formula	symmetry	method	remark	heat of formation [eV/atom]
infinite-layer NiYO2	-	mBEEF	doubtful	-2.4
CoNbSi	Imma	MACE-MPA-0 (machine-learned potential)	-	-0.6